Calculated properties

PtSe₆SnTi [P312, no. 149] (3 GPa) was studied in rVV10, where its volume equals 23 Å³ per atom.
IrCu2Al4 [Cmmm] was studied in PET-OMat-S (machine-learned potential), where its lowest optical phonon at the zone centre (negative if imaginary) equals 97.30 cm⁻¹.
AgRbS₂Zn [C2/c, no. 15] (keeping the RbNaZnS₂ lattice) was studied in PBEsol (remark: without LO-TO splitting), where its top optical phonon equals 288 cm⁻¹.
S₂Zr [R3̄m, no. 166] was studied in HSE06+D3(BJ), where its lowest optical phonon at the zone centre (negative if imaginary) equals 169.9 cm⁻¹.
ordered Hf₁.₅Zr₁.₅Rh₂Cu [I4/mmm, no. 139] was studied in r2SCAN+rVV10, where its energy of formation equals -0.6 eV per atom.
Pb2GeSn [P-4m2] was studied in LDA, where its lowest optical phonon at the zone centre (negative if imaginary) equals 21.88 cm⁻¹.
As₄Ga₂SiZn [I4̄2m, no. 121] ((100) biaxial strain, ε = -2%) was studied in optB86b-vdW, where its theoretical smallest direct gap equals 0.776 eV.
FPrS [P4/nmm, no. 129] was studied in HSE06, where its largest spin moment on one atom equals 1.947 μB.
LaSc₄ [I4/m, no. 87] was studied in PET-MAD-S 1.6 (machine-learned potential), where its lowest optical phonon at the zone centre (negative if imaginary) equals 71.55 cm⁻¹.
Within r2SCAN, AuNiPdSn [P3m1, no. 156] is found to have a density of states within about 0.2 eV of the Fermi level of 0.456 states/eV per atom, a mean Fermi velocity of 5.115 10⁵ m/s, a Drude plasma energy (mean over directions) of 4.849 eV, a Drude plasma energy (in the basal plane) of 5.056 eV, a Drude plasma energy (along c) of 4.404 eV and a resistivity times mean free path, ρλ (mean over directions) of 12.50 10⁻¹⁶ Ω m².
Within PBEsol, Cu2AgAl3 [P4/mmm] is found to have a Drude plasma energy (mean over directions) of 7.624 eV, a Drude plasma energy (in the basal plane) of 7.452 eV, a resistivity times mean free path, ρλ (mean over directions) of 8.493 10⁻¹⁶ Ω m² and a resistivity times mean free path, ρλ (in the basal plane) of 8.921 10⁻¹⁶ Ω m².
NbS₄Te₂W₂ [Cm, no. 8] (3 GPa) was studied in rVV10, where its theoretical band gap equals 0.0 eV.
Within optB88-vdW, C₃Ge₂Si₅ [I4̄m2, no. 119] is found to have a density of states within about 0.2 eV of the Fermi level of 0.166 states/eV per atom.
CrGe [P213] was studied in rev-vdW-DF2+SOC, where its density of states within about 0.2 eV of the Fermi level equals 0.993 states/eV per atom, its largest spin moment on one atom equals 0.977 μB and its largest orbital moment on one atom, in size equals 0.005 μB.
Within r2SCAN, Ti2WPt [Fm-3m] is found to have an electron-phonon coupling constant λ of 0.103 and an electrons' mean free path at 300 K of 23.04 nm.
Within rVV10, P₃Si₂Sn [P1, no. 1] is found to have a volume of 23 Å³ per atom.
Within r2SCAN, Co₃FeMnSc [R3m, no. 160] is found to have a density of 6.982 g/cm³, a mean distance to the nearest neighbour of 2.540 Å, a lattice constant a of 4.821 Å, a lattice constant c of 11.79 Å, a mean distance from Fe to its 6 nearest neighbours of 2.408 Å and a mean distance from Co to its 6 nearest neighbours of 2.409 Å.
Within HSEsol+SOC, CaGa2Si2 [P-3m1] is found to have a density of states within about 0.2 eV of the Fermi level of 0.118 states/eV per atom.
Within WC, AuCsMgTe₂ [Cmme, no. 67] ((010) biaxial strain, ε = -1.5%) is found to have a theoretical band gap of 2.1 eV.
Ca₂O₃Zn [Immm, no. 71] was studied in r2SCAN, where its mean electron mass equals 0.63 electron masses.
Ta3NbRh4 [I4/mmm] was studied in HSE06, where its volume equals 15 Å³ per atom.
ordered CaSn₀.₅Ge₀.₅Cl₄ [P1̄, no. 2] was studied in rVV10 (remark: doubtful), where its hole mass (harmonic mean over directions) equals 1.265 m_e.
Within HSE06, Ba₂Br₂O₂Zn [C2/m, no. 12] is found to have a highest zone-centre vibration of the computed cell of 685.4 cm⁻¹.
Within PET-OMAD-S (machine-learned potential), Hg4Cu4As3P [I4mm] is found to have a lowest optical phonon at the zone centre (negative if imaginary) of -36.05 cm⁻¹.
Al₃AsBi₃In [R3m, no. 160] was studied in PBEsol, where its volume equals 31 Å³ per atom.
ordered AlAs₀.₂₅Sb₀.₇₅ [Amm2, no. 38] was studied in PBEsol (remark: without LO-TO splitting), where its top optical phonon equals 348 cm⁻¹.
ordered RbCuS₀.₅Se₀.₅ [Amm2, no. 38] was studied in r2SCAN+D3(BJ)-ATM, where its volume equals 31 Å³ per atom.
Within HSE06, AsGaIn₂PSb [P1, no. 1] is found to have a theoretical band gap of 0.5 eV.
Within HSE06, B₂BaRh₃ [P6/mmm, no. 191] ((0001) biaxial strain, ε = +2%) is found to have a theoretical band gap of 0.0 eV.
BaSr3Mg4 [Im-3m] was studied in r2SCAN, where its density of states within about 0.4 eV of the Fermi level equals 0.877 states/eV per atom, its shear modulus (Hill average) equals 11.68 GPa, its Young's modulus (Hill average) equals 29.22 GPa, its highest zone-centre vibration of the computed cell equals 172.8 cm⁻¹, its energy of mixing from BaMg and SrMg in the Pmma structure equals 8.118 meV/atom and its Poisson's ratio (Hill average) equals 0.250.
NaGaGeO4 [I-4] was studied in r2SCAN, where its theoretical smallest direct gap equals 4.128 eV.
Within r2SCAN, CoCuEuP₂ [I4̄m2, no. 119] is found to have a volume of 15 Å³ per atom.